Computed values

SnGe5N8 in F-43m by r²SCAN -> C<sub>44</sub> 210.4 GPa, Poisson's ratio (Voigt–Reuss–Hill average) 0.236, empirical Vickers hardness estimate 22.41 GPa, longitudinal wave velocity of the polycrystalline aggregate 7.991 km s⁻¹, aggregate shear-wave velocity V<sub>S</sub> 4.697 km s⁻¹, Debye temperature from elastic constants 708.4 K
Ca<sub>7</sub>Bi<sub>3</sub>O<sub>2</sub> in I4/mmm, with the lattice vectors of Sr<sub>7</sub>Bi<sub>3</sub>O<sub>2</sub> by MACE-MPA-0 (machine-learned potential) -> C<sub>44</sub> 14.13 GPa, Poisson's ratio (Voigt–Reuss–Hill average) 0.213, longitudinal wave velocity of the polycrystalline aggregate 3.220 km s⁻¹, aggregate shear-wave velocity V<sub>S</sub> 1.944 km s⁻¹, Debye temperature from elastic constants 203.8 K
FeNi9Pd2 in P4/mmm by EAM (force field) -> C<sub>44</sub> 99.01 GPa, Poisson's ratio (Voigt–Reuss–Hill average) 0.320, longitudinal wave velocity of the polycrystalline aggregate 5.093 km s⁻¹, aggregate shear-wave velocity V<sub>S</sub> 2.620 km s⁻¹, Debye temperature from elastic constants 384.8 K
Hf<sub>2</sub>RePt in P4/mmm by r²SCAN (remark: doubtful: differences from other cells or methods may come from unequal k-meshes, smearings or other settings) -> C<sub>44</sub> 80.88 GPa
CoRuAl in P3m1, with the lattice vectors of CoAgAl by PET-OMat-S (machine-learned potential) -> C<sub>44</sub> 46.05 GPa, Poisson's ratio (Voigt–Reuss–Hill average) 0.276, longitudinal wave velocity of the polycrystalline aggregate 4.897 km s⁻¹, aggregate shear-wave velocity V<sub>S</sub> 2.723 km s⁻¹, Debye temperature from elastic constants 367.6 K
Sc<sub>3</sub>Mn<sub>2</sub>Ag in P4/mmm by PET-OMat-S (machine-learned potential) -> C<sub>44</sub> 47.55 GPa, Poisson's ratio (Voigt–Reuss–Hill average) 0.280, longitudinal wave velocity of the polycrystalline aggregate 4.394 km s⁻¹, aggregate shear-wave velocity V<sub>S</sub> 2.430 km s⁻¹, Debye temperature from elastic constants 306.7 K
Cd2Hg3Te5 in I-4m2 by r²SCAN -> C<sub>44</sub> 19.63 GPa, Poisson's ratio (Voigt–Reuss–Hill average) 0.346, longitudinal wave velocity of the polycrystalline aggregate 2.918 km s⁻¹, aggregate shear-wave velocity V<sub>S</sub> 1.414 km s⁻¹, Debye temperature from elastic constants 144.0 K
Rb<sub>2</sub>Cd<sub>2</sub>AsBi in P4mm by PET-MAD-S 1.6 (machine-learned potential) -> C<sub>44</sub> 10.97 GPa, Poisson's ratio (Voigt–Reuss–Hill average) 0.248, longitudinal wave velocity of the polycrystalline aggregate 2.617 km s⁻¹, aggregate shear-wave velocity V<sub>S</sub> 1.515 km s⁻¹, Debye temperature from elastic constants 156.5 K
Be<sub>6</sub>CdHgSe<sub>8</sub> in F-43m by GGA-PBEsol -> C<sub>44</sub> 41.55 GPa, optical transition energy (median) 5.678 eV, Poisson's ratio (Voigt–Reuss–Hill average) 0.294, longitudinal wave velocity of the polycrystalline aggregate 4.690 km s⁻¹, aggregate shear-wave velocity V<sub>S</sub> 2.534 km s⁻¹, Debye temperature from elastic constants 312.3 K
WMo2Ni in P4/mmm by MACE-MPA-0 (machine-learned potential) -> C<sub>44</sub> 89.45 GPa, Poisson's ratio (Voigt–Reuss–Hill average) 0.393, longitudinal wave velocity of the polycrystalline aggregate 5.389 km s⁻¹, aggregate shear-wave velocity V<sub>S</sub> 2.265 km s⁻¹, Debye temperature from elastic constants 312.5 K
Ti<sub>3</sub>Co<sub>2</sub>Cu in P-3m1 by EAM (force field) -> C<sub>44</sub> 31.57 GPa, Poisson's ratio (Voigt–Reuss–Hill average) 0.384, longitudinal wave velocity of the polycrystalline aggregate 5.143 km s⁻¹, aggregate shear-wave velocity V<sub>S</sub> 2.229 km s⁻¹, Debye temperature from elastic constants 308.5 K
Zr<sub>2</sub>TiAg<sub>3</sub> in P4/mmm by SevenNet-l3i5 (machine-learned potential) -> C<sub>44</sub> 57.73 GPa, Poisson's ratio (Voigt–Reuss–Hill average) 0.358, longitudinal wave velocity of the polycrystalline aggregate 4.413 km s⁻¹, aggregate shear-wave velocity V<sub>S</sub> 2.072 km s⁻¹, Debye temperature from elastic constants 259.9 K
Mg<sub>3</sub>Sc<sub>2</sub>O<sub>6</sub> in R3m by MACE-MPA-0 (machine-learned potential) -> C<sub>44</sub> 47.62 GPa, Poisson's ratio (Voigt–Reuss–Hill average) 0.328, longitudinal wave velocity of the polycrystalline aggregate 7.716 km s⁻¹, aggregate shear-wave velocity V<sub>S</sub> 3.905 km s⁻¹, Debye temperature from elastic constants 561.8 K
Co<sub>4</sub>InNi in P-6m2 by GGA-PBEsol -> C<sub>44</sub> 83.33 GPa, Poisson's ratio (Voigt–Reuss–Hill average) 0.307, longitudinal wave velocity of the polycrystalline aggregate 5.538 km s⁻¹, aggregate shear-wave velocity V<sub>S</sub> 2.922 km s⁻¹, Debye temperature from elastic constants 422.5 K
BaCaScNbO6 in R3 by SevenNet-0 (machine-learned potential) -> C<sub>44</sub> 62.47 GPa, Poisson's ratio (Voigt–Reuss–Hill average) 0.279, longitudinal wave velocity of the polycrystalline aggregate 6.724 km s⁻¹, aggregate shear-wave velocity V<sub>S</sub> 3.723 km s⁻¹, Debye temperature from elastic constants 515.1 K
Cd<sub>3</sub>Hg<sub>2</sub>SeTe<sub>4</sub> in R3m by SevenNet-0 (machine-learned potential) -> C<sub>44</sub> 8.42 GPa, Poisson's ratio (Voigt–Reuss–Hill average) 0.373, longitudinal wave velocity of the polycrystalline aggregate 2.779 km s⁻¹, aggregate shear-wave velocity V<sub>S</sub> 1.249 km s⁻¹, Debye temperature from elastic constants 127.8 K
Nb2Co4Pt3 in P-3m1 by r²SCAN (remark: doubtful: the cell is unstable against strain in DFT) -> C<sub>44</sub> 57.31 GPa, Poisson's ratio (Voigt–Reuss–Hill average) 0.378, longitudinal wave velocity of the polycrystalline aggregate 4.726 km s⁻¹, aggregate shear-wave velocity V<sub>S</sub> 2.092 km s⁻¹, Debye temperature from elastic constants 291.0 K
Ti3Te4 in R-3 by r²SCAN -> C<sub>44</sub> 5.76 GPa, Poisson's ratio (Voigt–Reuss–Hill average) 0.377, longitudinal wave velocity of the polycrystalline aggregate 2.825 km s⁻¹, aggregate shear-wave velocity V<sub>S</sub> 1.257 km s⁻¹, Debye temperature from elastic constants 137.8 K
HfAgCuAl in F-43m by r²SCAN -> C<sub>44</sub> 61.94 GPa, Poisson's ratio (Voigt–Reuss–Hill average) 0.376, longitudinal wave velocity of the polycrystalline aggregate 4.430 km s⁻¹, aggregate shear-wave velocity V<sub>S</sub> 1.975 km s⁻¹, Debye temperature from elastic constants 262.6 K
MgLi<sub>2</sub>SiTe<sub>4</sub> in I-42m by PET-MAD-S 1.6 (machine-learned potential) -> C<sub>44</sub> 15.19 GPa, Poisson's ratio (Voigt–Reuss–Hill average) 0.303, longitudinal wave velocity of the polycrystalline aggregate 3.386 km s⁻¹, aggregate shear-wave velocity V<sub>S</sub> 1.800 km s⁻¹, Debye temperature from elastic constants 192.3 K
Hf<sub>3</sub>PdCoAgAl<sub>3</sub> in P-6 by PET-OMat-S (machine-learned potential) -> C<sub>44</sub> 85.11 GPa, Poisson's ratio (Voigt–Reuss–Hill average) 0.314, longitudinal wave velocity of the polycrystalline aggregate 4.548 km s⁻¹, aggregate shear-wave velocity V<sub>S</sub> 2.368 km s⁻¹, Debye temperature from elastic constants 305.7 K
WCo<sub>2</sub>Ni in I-4m2 by SevenNet-l3i5 (machine-learned potential) -> C<sub>44</sub> 158.5 GPa, Poisson's ratio (Voigt–Reuss–Hill average) 0.338
Ca<sub>4</sub>BiSe<sub>2</sub>Cl in I4/mmm by MACE-MPA-0 (machine-learned potential) -> C<sub>44</sub> 19.61 GPa, Poisson's ratio (Voigt–Reuss–Hill average) 0.236, longitudinal wave velocity of the polycrystalline aggregate 4.224 km s⁻¹, aggregate shear-wave velocity V<sub>S</sub> 2.484 km s⁻¹, Debye temperature from elastic constants 268.0 K
RaP<sub>2</sub>O<sub>6</sub> in P-31m by PET-MAD-S 1.6 (machine-learned potential) -> C<sub>44</sub> 40.91 GPa, Poisson's ratio (Voigt–Reuss–Hill average) 0.278, longitudinal wave velocity of the polycrystalline aggregate 6.166 km s⁻¹, aggregate shear-wave velocity V<sub>S</sub> 3.421 km s⁻¹, Debye temperature from elastic constants 492.2 K
BaMg<sub>2</sub>LaCo in P4/mmm by SevenNet-l3i5 (machine-learned potential) -> C<sub>44</sub> 7.16 GPa, Poisson's ratio (Voigt–Reuss–Hill average) 0.357, longitudinal wave velocity of the polycrystalline aggregate 3.313 km s⁻¹, aggregate shear-wave velocity V<sub>S</sub> 1.562 km s⁻¹, Debye temperature from elastic constants 169.4 K
TaMn<sub>4</sub>Al<sub>3</sub> in P4/mmm by GGA-PBEsol (remark: doubtful: the cell is unstable against strain in DFT) -> C<sub>44</sub> 99.33 GPa, Poisson's ratio (Voigt–Reuss–Hill average) 0.302, longitudinal wave velocity of the polycrystalline aggregate 6.112 km s⁻¹, aggregate shear-wave velocity V<sub>S</sub> 3.255 km s⁻¹, Debye temperature from elastic constants 462.6 K
SmLa<sub>2</sub>O<sub>4</sub>Cl in P4/mmm by r²SCAN -> C<sub>44</sub> -2.30 GPa, largest local spin magnetic moment μ<sub>spin</sub> 4.997 μ_B
Ta<sub>3</sub>Mn<sub>5</sub>Co<sub>3</sub>Zn in P3m1 by SevenNet-l3i5 (machine-learned potential) -> C<sub>44</sub> 54.18 GPa, Poisson's ratio (Voigt–Reuss–Hill average) 0.370, longitudinal wave velocity of the polycrystalline aggregate 5.227 km s⁻¹, aggregate shear-wave velocity V<sub>S</sub> 2.375 km s⁻¹, Debye temperature from elastic constants 340.8 K
InGa2BSb4 in P-4m2 by MACE-MPA-0 (machine-learned potential) -> C<sub>44</sub> 30.25 GPa, Poisson's ratio (Voigt–Reuss–Hill average) 0.314, empirical Vickers hardness estimate 3.351 GPa, longitudinal wave velocity of the polycrystalline aggregate 3.822 km s⁻¹, aggregate shear-wave velocity V<sub>S</sub> 1.992 km s⁻¹, Debye temperature from elastic constants 218.8 K
Hf<sub>2</sub>SnS<sub>5</sub>Se in P3m1 by PET-OMat-S+D3(BJ) (machine-learned potential) -> C<sub>44</sub> 12.64 GPa, Poisson's ratio (Voigt–Reuss–Hill average) 0.231
Rb<sub>3</sub>Na<sub>3</sub>Cd<sub>6</sub>AsP<sub>5</sub> in P31m by PET-OMat-S (machine-learned potential) -> C<sub>44</sub> 13.14 GPa, Poisson's ratio (Voigt–Reuss–Hill average) 0.232, longitudinal wave velocity of the polycrystalline aggregate 3.639 km s⁻¹, aggregate shear-wave velocity V<sub>S</sub> 2.150 km s⁻¹, Debye temperature from elastic constants 234.9 K
WMoO<sub>6</sub> in P4/nmm by PET-OMAD-S (machine-learned potential) -> C<sub>44</sub> 49.12 GPa, Poisson's ratio (Voigt–Reuss–Hill average) 0.260, longitudinal wave velocity of the polycrystalline aggregate 6.667 km s⁻¹, aggregate shear-wave velocity V<sub>S</sub> 3.799 km s⁻¹, Debye temperature from elastic constants 522.1 K